1. Pd3Ni4Ge4 (Imm2), point defect Si_Ge (9-fold site), 1 of 12 replaced: rev-vdW-DF2 (remark: doubtful: it includes the strain energy of another functional's geometry) energy of substitution -0.61 eV
2. β-Y2Si2O7, point defect W_Si, 1 of 6 replaced: r2SCAN total spin magnetic moment of the cell 2 μB, largest atomic spin magnetic moment 0.901 μB
3. TiMoSe4 (Cm), 2D form, 4 monolayers: LDA cleaving energy 0.32 J/m2
4. Ag3VTe4 (P-43m): PET-OMAD-S (machine-learned potential) G_VRH 4.33 GPa, E_Hill 11.77 GPa, single-crystal elastic constant C11 25.61 GPa, single-crystal elastic constant C12 8.19 GPa, single-crystal elastic constant C44 2.60 GPa, Poisson's ratio (Voigt–Reuss–Hill average) 0.360
5. InGa5Te3Se3 (Cm): r2SCAN+D3(BJ)+SOC direction-averaged hole mass mh (harmonic mean) 0.430 m0
6. Sc2Fe3Al (P63/mmc): PET-OMat-S (machine-learned potential) formation energy per atom -0.35 eV per atom
7. Ga3Al5N7As (Cm), point defect Zn_Ga (site 1 of 3), 1 of 6 replaced: r2SCAN near-Fermi-level density of states (DOS, window half-width ≈ 0.4 eV) 0.023 states/eV per atom
8. Ga3AlN4 (R3m), neutral point defect Al_Ga (site 2 of 3), 32-atom cell, μi = μi(pure element): HSE06 energy of formation -1.87 eV
9. Ru3CuAl6 (Amm2): LDA (remark: doubtful: it includes the strain energy of another functional's geometry) formation energy per atom -0.54 eV per atom
10. Co2Pt4CuAl(0 1 0) surface (Cm), 5.4 Å thick: PET-OMat-S (machine-learned potential) surface energy γ 1.77 J/m2
11. NaN3 (R-3m), O substituting for N (4-fold site), 1 in 39: BEEF-vdW (remark: doubtful: it includes the strain energy of another functional's geometry) energy of substitution 0.92 eV
12. Ti3Co2Cu3 (P-62m), point defect Au_Cu, 1 of 9 replaced: r2SCAN+SOC (remark: doubtful: it includes the strain energy of another functional's geometry) energy of substitution -0.83 eV